r²SCAN+rVV10//rev-vdW-DF2 gives N2H4* → NH2NH* + H* on Mo(321) already carrying 1.2 × 10¹⁴ C6H6/cm² (slab area 1.67 × 10⁻¹⁴ cm² per cell) (remark: the same calculation in rev-vdW-DF2 missed its lab check on clean surfaces' barriers; the clean surface's cell may differ in width) a transition-state energy relative to that on the clean surface, both referenced to the gas phase of 0.09 eV. r²SCAN+rVV10//rev-vdW-DF2 gives the reaction Ir(C2H4)2(acac)* → Ir(C2H4)(acac)* + C2H4* on Ir(111) precovered with 23.0 B per nm² (1.61 nm² cell, acac: acetylacetonate) (remark: the same calculation in rev-vdW-DF2 missed its lab check on clean surfaces' barriers; the layer has a lower arrangement that the search missed; the search may have missed a lower arrangement of the layer; DFT didn't follow the whole path; the clean surface's value is doubtful; it binds differently on the clean surface) a transition-state energy relative to that on the clean surface, both referenced to the gas phase of 0.84 eV.